compound	space group	case	functional	remark	result	observed
rock-salt CaSe	-	-	GLLB-SC	-	hole mass (harmonic mean over directions) 0.491 m_e	-
Si2GeO6	C2	-	mBJ	doubtful	hole mass (harmonic mean over directions) 4.243 m_e	-
Ba2ScTaO6	Pmm2	-3% biaxial strain parallel to (010)	DFT-PBE	-	hole mass (harmonic mean over directions) 1.580 m_e	-
Cu2Al2Se3Te	C2	uniaxial [100] strain of -0.8%	DFT-PBEsol	-	hole mass (harmonic mean over directions) 0.306 m_e	-
GeSiS2Se2	C2	-	DFT (LDA)	doubtful	hole mass (harmonic mean over directions) 1.005 m_e	-
GaTaO4	Cmc21	-2% biaxial strain parallel to (010)	DFT-PBE	doubtful	hole mass (harmonic mean over directions) 1.378 m_e	-
Ga2Al2P3As	Amm2	+3.6% shear strain between [001] and [010]	DFT-PBEsol	-	hole mass (harmonic mean over directions) 0.268 m_e; energy relative to the unstrained cell 5.090 meV/atom; shear stress 2.167 GPa	-
SnSi4	Cm	+0.5% biaxial strain in the (010) plane	GLLB-SC	-	hole mass (harmonic mean over directions) 0.204 m_e	-
RbMnSb	P4/nmm	-	TASK	doubtful	hole mass (harmonic mean over directions) 0.600 m_e	-
Cu2ZnHfS4	I-4	ε = +2% along [110], all other strain components zero	DFT-PBEsol	doubtful	hole mass (harmonic mean over directions) 0.781 m_e	-
GeSi2N4	Pm	-0.8% biaxial strain parallel to (100)	PBE+D3(BJ)	-	hole mass (harmonic mean over directions) 1.237 m_e	-
TiZrGe2O8	I-4m2	-	r²SCAN+rVV10	doubtful	hole mass (harmonic mean over directions) 2.238 m_e	-
SiO2	P1	-	DFT-PBEsol	doubtful	hole mass (harmonic mean over directions) 4.682 m_e	-
InAlPAs	R3m	-1.5% biaxial strain parallel to (0001)	AM05	-	hole mass (harmonic mean over directions) 0.161 m_e	-
perovskite CsCdF3	-	+3% biaxial strain parallel to (111), zero out-of-plane strain	DFT-PBE	doubtful	hole mass (harmonic mean over directions) 1.230 m_e	-
LaBaAlTiO6	F-43m	fixed LaPbAlTiO6 cell	DFT-r2SCAN	doubtful	hole mass (harmonic mean over directions) 1.076 m_e	-
W2SSeTe2	P3m1	at 2 GPa	rev-vdW-DF2	-	hole mass (harmonic mean over directions) 0.895 m_e	-
CrPO5	P4/n	-	DFT-r2SCAN	doubtful	hole mass (harmonic mean over directions) 5.231 m_e	-
BaPbTi2O6	Pmm2	-	DFT-PBE	doubtful	hole mass (harmonic mean over directions) 1.446 m_e	-
Ga3YN4	Cm	-	DFT-r2SCAN	-	hole mass (harmonic mean over directions) 1.641 m_e	-
AlB7N8	Cm	at 1 GPa	PBE+D3(BJ)	doubtful	hole mass (harmonic mean over directions) 1.074 m_e	-
palmierite-type Sr3P2O8	-	-	LAK	-	hole mass (harmonic mean over directions) 2.152 m_e	-
TiSiC2	P3m1	+2% biaxial strain parallel to (0001), zero out-of-plane strain	DFT-PBEsol	doubtful	hole mass (harmonic mean over directions) 0.678 m_e	-
Zn6S5Se	P3m1	-	DFT-PBE	-	hole mass (harmonic mean over directions) 0.422 m_e	-
orthorhombic TlBr	-	-	DFT-PBE	-	hole mass (harmonic mean over directions) 0.451 m_e	TlBr (cubic, Pm-3m): hole mass 0.7 m_e (polaron)
Pb7Se6Te	C2/m	-	DFT-r2SCAN	doubtful	hole mass (harmonic mean over directions) 0.123 m_e	-
Cs4HfTiCl12	R-3m	-	DFT-PBEsol	doubtful	hole mass (harmonic mean over directions) 2.022 m_e	-
W3MoS8	P-6m2	-	r²SCAN+D3(BJ)-ATM+SOC	-	hole mass (harmonic mean over directions) 0.717 m_e	-
KScHf2O6	Pmm2	-	PBE+U	doubtful	hole mass (harmonic mean over directions) 2.078 m_e	-
YSbI6	R3	-	vdW-DF-cx	-	hole mass (harmonic mean over directions) 1.270 m_e	-
SnSiS4	P-4m2	-	PBE+D3(BJ)	doubtful	hole mass (harmonic mean over directions) 1.087 m_e	-
trigonal LiNbO3	-	+2.4% biaxial strain parallel to (10-10), zero out-of-plane strain	DFT-PBEsol	-	hole mass (harmonic mean over directions) 2.157 m_e; energy relative to the unstrained cell 9.246 meV/atom; mean in-plane stress, positive in tension 6.039 GPa	-